[DD-PBE0 on HSE06 geometries] bixbyite indium(III) oxide (Ia3̄), N-Mg pair (N_{O}–Mg_{In}), charge +1, spin 1/2, on the In site with 6 O at a mean 2.19 Å, about C1 symmetry, nucleus: O with 1 N at 1.37 Å and 1 Mg at 2.12 Å, 1.37 Å from the atom with the most spin: isotropic ¹⁷O hyperfine coupling a = -24.0 MHz, axial ¹⁷O hyperfine coupling b (A∥ = a + 2b) = -42.0 MHz, quadrupole coupling eQVzz/h of ¹⁷O = -11.3 MHz, net spin on the atom (in its Voronoi cell) = 0.234 electrons
[HSE06 hybrid DFT] polar orthorhombic hafnia (Pca2₁), In-for-Hf substitution, charge +1, spin 1, about C1 symmetry, nucleus: O with 3 Hf at 2.11 to 2.25 Å and 1 O at 2.34 Å, 4.43 Å from the atom with the most spin (remark: a lower, rearranged state exists; the electron may be partly the host's own): isotropic ¹⁷O hyperfine coupling a = -24.8 MHz, axial ¹⁷O hyperfine coupling b (A∥ = a + 2b) = -33.3 MHz, quadrupole coupling eQVzz/h of ¹⁷O = -5.85 MHz, field-gradient asymmetry η = 0.10, net spin on the atom (in its Voronoi cell) = 0.415 electrons, net s spin on the atom (in its PAW sphere) = 0.009 electrons
[PBEsol on HSE06 geometries] HfZrO₄ (HZO) (Pc), Ta-N pair (Ta_{Hf}–N_{O}), polar orthorhombic phase, Hf and Zr in alternate (001) planes, charge -1, spin 1/2, on the O site with 2 Hf and 2 Zr at a mean 2.19 Å, about C1 symmetry, nucleus: O with 1 Hf at 2.13 Å, 2 Zr at 2.13 to 2.19 Å and 1 Ta at 2.24 Å, 2.24 Å from the atom with the most spin: isotropic ¹⁷O hyperfine coupling a = 0.43 MHz, axial ¹⁷O hyperfine coupling b (A∥ = a + 2b) = -4.01 MHz, quadrupole coupling eQVzz/h of ¹⁷O = 0.76 MHz, net spin on the atom (in its Voronoi cell) = 0.047 electrons
[r²SCAN on HSE06 geometries] monoclinic zirconium dioxide, vacancy-Cl pair (V_{O}–Cl_{O}), charge 0, spin 1/2, on the O site with 3 Zr at a mean 2.09 Å and the O site with 3 Zr at a mean 2.09 Å, about C1 symmetry, nucleus: O with 4 Zr at 2.14 to 2.27 Å, 3.78 Å from the atom with the most spin (remark: in a test radical the isotropic part was over 25% off the all-electron value): isotropic ¹⁷O hyperfine coupling a = -3.55 MHz, axial ¹⁷O hyperfine coupling b (A∥ = a + 2b) = -2.45 MHz
[HSE06 hybrid DFT] alpha-aluminum oxide (R3̄c), N-Ga pair (N_{O}–Ga_{Al}), charge 0, spin 1/2, about C1 symmetry, nucleus: O with 4 Al at 1.87 to 2.03 Å, 2.69 Å from the atom with the most spin: isotropic ¹⁷O hyperfine coupling a = -14.4 MHz, axial ¹⁷O hyperfine coupling b (A∥ = a + 2b) = -7.14 MHz, quadrupole coupling eQVzz/h of ¹⁷O = 2.41 MHz, field-gradient asymmetry η = 0.53, net spin on the atom (in its Voronoi cell) = 0.041 electrons, net s spin on the atom (in its PAW sphere) = 0.002 electrons
[DD-PBE0 on HSE06 geometries] tetragonal STO (I4/mcm), Ag-for-Ti substitution, charge -2, spin 1/2, about Ci symmetry, nucleus: O with 1 Ti at 1.76 Å, 1 Ag at 2.24 Å and 3 Sr at 2.50 to 3.01 Å, 2.24 Å from the atom with the most spin, mean of 2 alike (remark: some of the distortion may be the host's own): isotropic ¹⁷O hyperfine coupling a = -3.51 MHz, axial ¹⁷O hyperfine coupling b (A∥ = a + 2b) = -2.35 MHz, quadrupole coupling eQVzz/h of ¹⁷O = -0.99 MHz, net spin on the atom (in its Voronoi cell) = 0.009 electrons
[HSE06 hybrid DFT] β-gallium(III) oxide (C2/m), Li-In pair (Li_{Ga}–In_{Ga}), charge -1, spin 1/2, on the Ga site with 4 O at a mean 1.84 Å and the Ga site with 6 O at a mean 2.00 Å, about C1 symmetry, nucleus: O with 1 Ga at 1.98 Å, 1 Li at 2.00 Å and 1 In at 2.17 Å, with the most spin: isotropic ¹⁷O hyperfine coupling a = -45.1 MHz, axial ¹⁷O hyperfine coupling b (A∥ = a + 2b) = -132 MHz, quadrupole coupling eQVzz/h of ¹⁷O = -14.4 MHz, field-gradient asymmetry η = 0.17, net spin on the atom (in its Voronoi cell) = 0.899 electrons, net s spin on the atom (in its PAW sphere) = 0.012 electrons
[r²SCAN on HSE06 geometries] cubic Y2O3 (Ia-3), Ge on Y's site next to Hf on Y's site, charge -1, spin 1/2, on the Y site with 6 O at a mean 2.28 Å and the Y site with 6 O at a mean 2.28 Å, about C1 symmetry, nucleus: O with 1 Ge at 1.95 Å and 3 Y at 2.26 to 2.37 Å, 1.95 Å from the atom with the most spin (remark: in a test radical the isotropic part was over 25% off the all-electron value): isotropic ¹⁷O hyperfine coupling a = -12.3 MHz, axial ¹⁷O hyperfine coupling b (A∥ = a + 2b) = -6.81 MHz
[PBEsol on HSE06 geometries] alpha-quartz silicon dioxide (P3₂21), Zr-Ge pair (Zr_{Si}–Ge_{Si}), charge -1, spin 1/2, about C1 symmetry, nucleus: O with 2 Si at 1.61 to 1.62 Å, 3.2 Å from the atom with the most spin (remark: a lower, rearranged state exists): isotropic ¹⁷O hyperfine coupling a = -10.3 MHz, axial ¹⁷O hyperfine coupling b (A∥ = a + 2b) = -1.06 MHz, quadrupole coupling eQVzz/h of ¹⁷O = -5.44 MHz, net spin on the atom (in its Voronoi cell) = 0.017 electrons
[PBEsol on HSE06 geometries] hafnon (hafnium orthosilicate), Si-N pair (Si_{Hf}–N_{O}), charge 0, spin 1/2, about Cs symmetry, nucleus: O with 2 Si at 1.66 to 1.80 Å and 1 Hf at 2.48 Å, 2.64 Å from the atom with the most spin, mean of 2 alike: isotropic ¹⁷O hyperfine coupling a = -5.55 MHz, axial ¹⁷O hyperfine coupling b (A∥ = a + 2b) = -4.48 MHz, quadrupole coupling eQVzz/h of ¹⁷O = -5.44 MHz, net spin on the atom (in its Voronoi cell) = 0.026 electrons
[HSE06 hybrid DFT] hexagonal lanthana (P3̄m1), Ti-for-La substitution, charge +2, spin 1/2, about Cs symmetry, nucleus: O with 4 La at 2.37 to 2.44 Å, 2.96 Å from the atom with the most spin, mean of 2 alike: isotropic ¹⁷O hyperfine coupling a = -2.18 MHz, axial ¹⁷O hyperfine coupling b (A∥ = a + 2b) = -3.42 MHz, quadrupole coupling eQVzz/h of ¹⁷O = -0.58 MHz, field-gradient asymmetry η = 0.18, net spin on the atom (in its Voronoi cell) = 0.018 electrons, net p spin on the atom (in its PAW sphere) = 0.017 electrons
[PBEsol on HSE06 geometries] rock salt magnesia, Tc-for-Mg substitution, charge +3, spin 1, about D4h symmetry, nucleus: O with 1 Tc at 2.01 Å and 5 Mg at 2.16 to 2.28 Å, 2.01 Å from the atom with the most spin, mean of 2 alike: isotropic ¹⁷O hyperfine coupling a = -1.05 MHz, axial ¹⁷O hyperfine coupling b (A∥ = a + 2b) = 4.87 MHz, quadrupole coupling eQVzz/h of ¹⁷O = -3.00 MHz, net spin on the atom (in its Voronoi cell) = 0.122 electrons
[DD-PBE0 on HSE06 geometries] wurtzite ZnO (P63mc), Pt on Zn's site, charge -1, spin 1/2, about Cs symmetry, nucleus: O with 4 Zn at 1.96 to 1.99 Å, 3.09 Å from the atom with the most spin: isotropic ¹⁷O hyperfine coupling a = -47.5 MHz, axial ¹⁷O hyperfine coupling b (A∥ = a + 2b) = -6.80 MHz, quadrupole coupling eQVzz/h of ¹⁷O = 0.49 MHz, net spin on the atom (in its Voronoi cell) = 0.049 electrons
[DD-PBE0 on HSE06 geometries] α-quartz germania, H-Hf pair (Hᵢ–Hf_{Ge}), charge 0, spin 1/2, about C1 symmetry, nucleus: O with 1 H at 0.98 Å, 1 Hf at 2.02 Å and 1 Ge at 2.18 Å, 2.18 Å from the atom with the most spin (remark: this charge is never the stable one): isotropic ¹⁷O hyperfine coupling a = -155 MHz, axial ¹⁷O hyperfine coupling b (A∥ = a + 2b) = -25.5 MHz, quadrupole coupling eQVzz/h of ¹⁷O = -5.84 MHz, net spin on the atom (in its Voronoi cell) = 0.158 electrons